First-principles data

* TiB4F3 (No. 123): DFT (PBE) formation energy -0.30 eV atom⁻¹
* LuCo4P3 (P4/mmm): DFT (r2SCAN) formation energy -0.77 eV atom⁻¹